Simulation summary

At the DFT (r2SCAN) level, Cr6PdRu in Pm-3, no. 200 (remark: doubtful: it includes the strain energy of another functional's geometry) shows a formation energy from the elements of 0.39 eV per atom. At the PET-MAD-S 1.6 (machine-learned potential) level, Mg3S3TeZn in Pm, no. 6 shows a formation energy from the elements of -1.36 eV per atom. At the hybrid DFT (HSE06) level, AsP7Zn4 in P1, no. 1 (remark: doubtful: it includes the strain energy of another functional's geometry) shows a formation energy from the elements of -0.29 eV per atom. At the DFT (r2SCAN) level, AgAuGa2Mg2Zr in P2/m, no. 10 shows a formation energy from the elements of -0.38 eV per atom. At the rev-vdW-DF2 level, Ge4S3Se4Te in P1, no. 1 shows a formation energy from the elements of -0.24 eV per atom. At the DFT-PBEsol level, PdFeOTe in P4/nmm shows a formation energy from the elements of -0.53 eV per atom. At the RPA@PBEsol level, B4Co3Fe in Cm, no. 8 (remark: doubtful: it includes the strain energy of another functional's geometry) shows a formation energy from the elements of -0.23 eV per atom. At the DFT (LDA) level, a 2D form of F4GeMg in P1, no. 1 (1 ML) (remark: doubtful: it includes the strain energy of another functional's geometry) shows a formation energy from the elements of -2.80 eV per atom. At the DFT-PBEsol level, MgNiSc in P-62m, no. 189 shows a formation energy from the elements of -0.25 eV per atom. According to MACE-MPA-0 (machine-learned potential), Cd2Mg2S2SeTe in Pm, no. 6 has a formation energy from the elements of -0.91 eV per atom. According to PET-OMat-S (machine-learned potential), CoGe4Ni2Pt in Pm, no. 6 has a formation energy from the elements of -0.32 eV per atom. According to hybrid DFT (HSE06), Ti3AsSe3 in P63/m (remark: doubtful: it includes the strain energy of another functional's geometry) has a formation energy from the elements of -1.25 eV per atom. At the SevenNet-0 (machine-learned potential) level, Ag4AuZn4 in I4/mmm, no. 139 shows a formation energy from the elements of -0.10 eV per atom. According to hybrid DFT (HSE06), AsCa2CdSb in Cmc2_1, no. 36 has a formation energy from the elements of -0.98 eV per atom. According to PET-OMAD-S (machine-learned potential), Mg12S10SeTe in C2, no. 5 has a formation energy from the elements of -1.34 eV per atom. At the DFT-PBEsol level, C3LaSe3Y5 in Cm, no. 8 shows a formation energy from the elements of -1.18 eV per atom. At the WC level, MgO6TaV in Cm, no. 8 (remark: doubtful: it includes the strain energy of another functional's geometry) shows a formation energy from the elements of -2.65 eV per atom. According to DFT-PBEsol, Ba2SrMg2As4 in C2/m has a formation energy from the elements of -1.01 eV per atom. At the DFT (LDA) level, a 2D form of Ga3In3SSe5 in Cm, no. 8 (1 ML) (remark: doubtful: it includes the strain energy of another functional's geometry) shows a formation energy from the elements of -0.50 eV per atom. According to DFT-PBEsol, Cd6ZnHgS6Te2 in P1 has a formation energy from the elements of -0.48 eV per atom. At the DFT (r2SCAN) level, GeLa2Rh3 in P6_3/mmc, no. 194 shows a formation energy from the elements of -0.81 eV per atom. According to DFT (r2SCAN), CoF6MgSn in P312, no. 149 has a formation energy from the elements of -2.77 eV per atom. At the r2SCAN+D3(BJ) level, a sheet of Hf3TaSe4Te4 in Cm (1 layer) shows a formation energy from the elements of -1.00 eV per atom. According to DFT-PBEsol, In2SeTe in R-3m, no. 166 has a formation energy from the elements of -0.36 eV per atom.